{"formula": "rhombohedral Cu-Au-Sn compound CuAuSn6", "sg": "R-3", "xc": "SG4", "ΔE_f [eV atom⁻¹]": -0.09}
{"formula": "monoclinic CdZn3O4 (cadmium zinc oxide)", "sg": "Cm", "xc": "DFT (r2SCAN)", "ΔE_f [eV atom⁻¹]": -1.51}